Calculated properties

| crystal | symmetry | functional | result |
|---|---|---|---|
| Mn16GaGe | C2/m | DFT-PBEsol | lowest zone-center optical phonon frequency (negative if imaginary) 79.00 cm^-1 |
| C4 Cl3 Co1 Ge1 O4 | R3 | HSE06+D3 | theoretical lowest direct band-gap energy E_dir 4.703 eV |